bond scission in a free Fe(C<sub>4</sub>H<sub>6</sub>)(CO) molecule to form Fe(C<sub>4</sub>H<sub>6</sub>) and CO, ligand: butadiene by CCSD(T)//ωB97X-D3(BJ) (remark: not checked against measurements; some of this molecule's thresholds have a large triples correction) -> bond dissociation energy at 0 K 1.78 eV
hydrolysis by water of the Si-Si bond of SiH<sub>3</sub>-SiH<sub>3</sub> in aqueous solution (cluster model of silicon), no additional explicit waters, 1 M etchant, direct pathway without adduct formation by PBE0-D3(BJ)/SMD//B3LYP-D4 (remark: this method missed its lab check; a structure keeps a stray imaginary mode) -> complexation free energy at 25 °C (reactant complex minus separated reactants) 9.6 kJ mol⁻¹
rhombohedral bismuth selenide, interstitial B by HSE06 + a hydrogenic model with r²SCAN's band mass (remark: a lower state may be missing; spin-orbit coupling matters here, and is left out; this method missed its lab check) -> (+/0) donor level above the valence band 0.84 eV, (+/0) donor level below the conduction band 0.00 eV
solution-phase reaction H<sub>2</sub>O<sub>2</sub> + Ge(OH)(SiH<sub>3</sub>)<sub>3</sub> → H<sub>2</sub>O + Ge(OOH)(SiH<sub>3</sub>)<sub>3</sub> (solvent: water), un-ionized molecules at 1 M in pure water, without explicit solvation by PBE0-D3(BJ)/SMD//B3LYP-D4 (remark: checked against only a few measurements) -> ΔG at 25 °C 5.7 kJ mol⁻¹
non-crystalline Ga-Zn oxide of metal composition Ga:Zn = 5:1, O atom (bonded to 2 Ga and 1 Zn; 3.96 Å from the defect) at an O vacancy (charge 0; the missing O was bonded to 2 Ga and 1 Zn; nearest metals Ga at 1.6 Å, Ga at 1.6 Å, Zn at 2.3 Å, Ga at 2.9 Å and Ga at 3.2 Å) by LAK on r²SCAN geometries (remark: such values missed their lab check; a learned potential made the glass) -> electric quadrupole coupling constant C_Q of the O-17 nucleus 4.44 MHz
4H-SiC [P63mc], Sc on Si's site next to interstitial H, on the quasi-cubic site of Si, net spin 1 μB at charge -1 and 0 μB at charge -2, in a metastable form at charge -1 by r2SCAN meta-GGA (remark: one charge is never the lowest (negative U); such energies were too low in their lab check) -> E<sub>em</sub>^vert (e⁻ capture, initial q = -1) 1.13 eV, vertical electron photoionization energy of the defect in charge state -2 1.92 eV, vertical PL energy, valence band hole captured by the defect at q = -2 0.69 eV, vertical hole photoionization energy of the defect in charge state -1 1.48 eV
amorphous In-Ga-Zn oxide (In:Ga:Zn = 4:1:1), O atom (neighbours Zn at 1.97 Å (which has 4 O), In at 2.10 Å (6 O), In at 2.11 Å (6 O), In at 2.39 Å (6 O)), defect-free, quenched sample 7, rearranged to a lower form, 1 eV broadening, energy scale calibrated to ZnO's measured peak by LAK with a full core hole on r²SCAN geometries (remark: not checked against measurements; a learned potential made the glass) -> O K-edge absorption cross section at the 1st of 2 peaks 0.97 Mb, σ<sub>peak</sub> (O K-edge, 2nd of 2 peaks) 0.66 Mb
bare monoclinic HfO2(001), ordered monolayer of the sulfonic acid C10H5F17O3S (R-SO3H → RSO3* + H*, R = 1H,1H,2H,2H-perfluorodecyl, H* on a surface anion), 2.53 molecules per nm², 2 per cell by r²SCAN+rVV10 on rev-vdW-DF2 geometries (remark: this kind of calculation missed its lab check; such changes were mostly too negative; the surface may rebuild to a lower form; includes a rearrangement of the surface) -> work function shift relative to the uncoated surface, from the vacuum potential step in the absence of band bending -0.50 eV
SiH3CH3 adsorbed on Ru/Si-terminated CsCl-type RuSi(110) precovered with 3.1 PF3 per nm², 0.97 nm² cell by rev-vdW-DF2 (remark: this method missed its lab check on clean surfaces; it may split as it lands) -> adsorbate binding energy (negative = attractive) -1.33 eV, adsorption energy penalty vs. the clean surface (positive = weaker binding) 0.32 eV
bixbyite indium oxide [Ia-3], As-for-O substitution, spin magnetic moments of 0 and 1 μB in charge states +5 and +4, respectively, metastable in charge state +5 by r2SCAN meta-GGA (remark: it has rearranged away from the named sites; one charge is never the lowest (negative U); an unsure charge correction; one vibration describes it poorly; the host also self-traps holes; from an extrapolated curve; such barriers missed their lab check, and real ones can be far lower) -> Marcus-theory energy barrier to hole capture, initial charge +4 0.11 eV
wurtzite ZnO [P63mc], interstitial Na, charge +1, no free-carrier scattering, averaged over directions by HSE06 (partly with r²SCAN force constants) + T-matrix and Boltzmann transport (remark: the same calculation in r2SCAN missed its lab check on dopants that give free carriers; the defect's scattering is probably a little low) -> lattice heat conductivity for 1 × 10¹⁷ defects per cubic centimetre at 300 K 54.1 W/(m K), lattice thermal conductivity (LTC) with 1 × 10^18 defects/cm^3 at T = 300 K 53.9 W/(m K), lattice thermal conductivity at 300 K for a defect concentration of 1 × 10¹⁹ cm⁻³ 51.6 W/(m K), κ<sub>latt</sub>(300 K) at a defect concentration of 1×10²⁰ cm⁻³ 39.2 W/(m K), lattice thermal conductivity at 300 K for a defect concentration of 1 × 10²¹ cm⁻³ 18.0 W/(m K)
elementary step TaBr* → Ta* + Br* on the Al-terminated Al<sub>3</sub>Ta(110) surface bearing 17.9 pre-adsorbed Ta per nm², A = 1.4 nm² by optB88-vdW//rev-vdW-DF2 (remark: this method puts whole depositions too far uphill) -> reaction energy relative to isolated adsorbed species, without coadsorbate interactions -0.30 eV
a shorted capacitor of polar (Pca21) Hf0.5Zr0.5O2 (001) between Ti-ended TiN(111) electrodes, 8 cation planes thick, ordered alloy, rock-salt TiN strained to fit the film, abrupt single-domain model, polarization counted from cubic fluorite, with Sc in place of all the outermost cations and 1/2 O removed for each outermost cation at its top interface, polarized toward the top interface by TASK on r²SCAN+rVV10 geometries (remark: not checked against measurements; the film became distorted at an interface) -> electric field in the film perpendicular to the interfaces (positive in the polarisation direction) -3.5 MV/cm
alpha-alumina, Si-for-Al substitution, net magnetization 1 μB (q = -2), 0 μB (q = -3) by HSE06 hybrid DFT (remark: one vibration describes it poorly; such barriers missed their lab check, and real ones can be far lower) -> classical electron capture barrier at charge -2 from the configuration coordinate diagram 0.58 eV, electron capture barrier from Marcus theory (initial charge state -2) 0.40 eV
CoSi2 [Fm-3m], He trapped at a vacancy of Co, He next to 8 Si and 5 Co, including the vacancy's formation, He taken from He gas, removed Co referred to the pure element by RPBE on rescaled r²SCAN geometries (remark: not checked against measurements; a site further from the vacancy may bind it more) -> energy of solution ΔE<sub>sol</sub> (ZPE not included) 4.19 eV, heat of solution with the ZPE correction calculated in r2SCAN 4.32 eV
2H-MoTe2 (P63/mmc) with V on 12.5% of the Mo sites (1.6×10²¹ cm⁻³), bulk layered crystal, periodic array of neutral dopants, at the undoped r2SCAN+rVV10 lattice, no spin-orbit coupling by r²SCAN on r²SCAN+rVV10 geometries (remark: not checked against measurements) -> energy shift on doping of the lowest component of the split valence band maximum in the minority-spin channel -0.472 eV, minority-spin spectral weight of the lowest VBM sublevel 18 %, doping-induced shift of the second-lowest level of the split valence band edge (minority spin) 0.258 eV, minority-spin spectral weight of the second-lowest VBM sublevel 79 %
reaction NiCp(NO)* + H* → Ni(NO)* + CpH* on Ni-terminated δ-Ni2Si(100) (axes b < a < c) by harmonic transition-state theory on optB88-vdW//rev-vdW-DF2 (remark: the same calculation in rev-vdW-DF2 missed its lab check on barriers; an adsorbate's ring lies on the surface, and has nearly left its metal; the saddle is only one stage's, and another may be higher; DFT didn't follow the whole path) -> log10 of the site-normalized forward rate constant in s⁻¹ at unit coverages, 200 °C 6.1, log10 of the site-normalized forward rate constant in s⁻¹ at unit coverages, 300 °C 7.3, log10 of the site-normalized forward rate constant in s⁻¹ at unit coverages, 400 °C 8.1
the aqueous cleavage of the Al-O bond of Al(OH)2(H2O)-OSi(OH)3 (a cluster model of a silicate of Al) by acid hydrolysis with H3O⁺, 3 further explicit waters, etchant at 1 mol/L, hydrolysis by DLPNO-CCSD(T)/CBS//B3LYP-D4 plus ωB97M-V/SMD solvation (remark: this method missed its lab check; the metal has fewer neighbors than in many solids, so may react far more easily than its film; the metal may hold too few waters; ωB97M-V's barriers on metals are below measured ones; forms with a further bridge, which can be much lower, were left out) -> overall free-energy barrier ΔG‡ (25 °C, largest climb from the reactants or any earlier minimum) 49.2 kJ mol⁻¹, common logarithm of the transition-state theory (TST) rate per bond per second in 1 molar etchant at 25 °C 4.2
c-C(CH<sub>3</sub>)CH<sub>2</sub>CH<sub>2</sub>CH<sub>2</sub>CH/Ir(100) by RPBE//rev-vdW-DF2 (remark: the same calculation in rev-vdW-DF2 missed its lab check) -> adsorbate binding energy (negative = attractive) -0.21 eV, reaction energy of formation from gaseous CH<sub>4</sub> and gaseous H<sub>2</sub> 5.77 eV
(101) surface of α-cristobalite SiO<sub>2</sub> with a single-silanol density of 4.9 nm⁻², N atom (in a molecule with no bond to the surface; bonded to 2 C and Mo; one of 4 alike) of intact adsorbed Mo(NMe2)4, adsorbed at an areal density of 0.61/nm² by HSE06 ΔSCF on r²SCAN+rVV10 geometries (remark: its lab check passed, but had no case like this) -> N 1s binding energy (referenced to the vacuum level of the adsorbate-free surface, calibrated to one measured line) 403.18 eV
beta-silicon nitride [P6<sub>3</sub>/m], complex formed by interstitial H and a N monovacancy, 3-coordinate N site, mean N–Si bond length 1.73 Å, spin-only moments 1 μB (charge +1) and 0 μB (charge 0), charge 0 in a higher-lying local minimum by DD-r²SCAN (remark: one charge is never the lowest (negative U); a lower electronic state was found; such values missed their lab check) -> E<sub>em</sub>^vert (e⁻ capture, initial q = +1) 2.90 eV, vertical electron photoionization energy of the defect in charge state 0 5.99 eV, vertical PL energy, valence band hole captured by the defect at q = 0 0.97 eV, vertical hole photoionization energy of the defect in charge state +1 4.05 eV
RhAl growth by thermal ALD ([RhCl(PF3)2]2 → Al(CH3)3 → H2) on RhAl(110) with mixed Al/Rh termination, doses: 10 Pa for 2 s then 100 Pa for 10 s then 100 Pa for 10 s, with 5 s purges by a mean-field microkinetic model on rev-vdW-DF2 (worse than guessing on published processes) (remark: this model missed its lab check; growth from the precursor alone may be false; self-limited growth, with solid Rh2P favoured; the cycles swing, perhaps falsely, and their mean is taken) -> net GPC (Rh, 300 °C) 22 atoms/nm²
GaN (gallium nitride), complex formed by a Zn-for-Ga substitution and a Zn-for-Ga substitution, charge -1, spin 1/2, about Cs symmetry, nucleus: N with 3 Ga at 1.92 to 1.93 Å and 1 Zn at 2.02 Å, 3.21 Å from the atom with the most spin, mean of 2 alike by HSE06 hybrid DFT (remark: the sign means little, as η is near 1) -> ¹⁴N nuclear quadrupole coupling constant 0.48 MHz, asymmetry parameter of the electric-field-gradient (EFG) tensor 0.91
gaseous Te(OiPr)2, name: diisopropoxotellurium by ωB97X-D3(BJ) -> Te partial atomic charge (Hirshfeld) 0.31 e, Hirshfeld charge on each isopropoxo ligand -0.15 e